{"formula": "amorphous Ga-Zn-O with Ga:Zn = 1:1", "case": "Zn atom (bonded to 4 O; 3.33 Å from the defect) at interstitial H (charge -1; as a hydroxyl; nearest metals Zn at 2.3 Å, Zn at 2.4 Å, Ga at 2.6 Å, Zn at 2.9 Å and Ga at 2.9 Å)", "xc": "r²SCAN", "remark": "not checked against measurements; a learned potential made the glass; metals trap two of the electrons; includes a lasting rearrangement of the glass; without the cell's charged background, about 0.2 eV higher per unit of positive charge; with the core hole its sign may differ", "initial-state Zn 1s binding-energy shift (relative to its element's mean in the defect-free film) [eV]": 0.15, "initial-state Zn 1s binding-energy shift (relative to the same atom without the defect) [eV]": -0.12}
{"formula": "Ni3Al", "sg": "Pm-3m, cubic", "case": "I at a vacancy trap on the Al sublattice, I next to 12 Ni, including the vacancy's formation, I taken from I2 gas, removed Al referred to the pure element", "xc": "PBEsol on rescaled r2SCAN geometries", "remark": "not checked against measurements; run without spin, though r2SCAN would give the crystal moments", "solution energy (without zero-point energy) [eV]": 3.08, "solution energy (with zero-point energy from r2SCAN) [eV]": 3.10}